We ran DFT-PBEsol on scandium monoantimonide (space group #194) (initialized in the wurtzite phase) and found that its incompressibility is 53 GPa. In experiments on ScSb (Fm-3m), the bulk modulus is 58 GPa.

When Pb₂Mo₂NO₅ (space group #123) is calculated with DFT-PBEsol, the incompressibility is 209 GPa.

When YAu₃O₆ (space group #12) is calculated with MACE-MPA-0+D3(BJ) (machine-learned potential), the incompressibility is 109 GPa.

When NiAl (space group R-3m) is calculated with optB88-vdW, the incompressibility is 141 GPa. When NiAl (Pm-3m) is measured, the bulk modulus is 166 GPa.

When Hf₂CAs (space group #194) (cell parameters taken from Hf₂CSb) is calculated with DFT-HSE06, the incompressibility is 106 GPa.

We ran Stillinger-Weber (force field) on Hg₆Se₄TeS (space group #21) and found that its incompressibility is 52 GPa.

We ran WC on half-Heusler HfNiSn (space group F-43m) and found that its incompressibility is 140 GPa.

When USbS (space group #139) is calculated with MACE-MPA-0 (machine-learned potential), the incompressibility is 67 GPa.

We ran DFT-PBEsol on V₃In (space group #123) (cell parameters taken from Nb₃In) and found that its incompressibility is 39 GPa.

We ran MACE-MPA-0 (machine-learned potential) on BaCa₃Au₆Cu₂ (space group #160) and found that its incompressibility is 57 GPa.

When CoCuAl₂ (space group #123) is calculated with PET-OMat-S (machine-learned potential), the incompressibility is 140 GPa.

We ran DFT-r2SCAN on HgAlSbSe (space group R3m) and found that its incompressibility is 50 GPa.